Simulation summary

Formula; Case; Functional; Remark; ε(+1/0) − E_VBM, 4H-SiC [eV]
O vacancy with added 2 H near the interface of SiO2 on the polar faces of 4H-SiC; 0.9 Å into the amorphous SiO2 from interface 1, the Si face (0001) of 4H-SiC against SiO2; HSE06; "one site in one model; one charge is only metastable; this method missed its lab check"; -0.25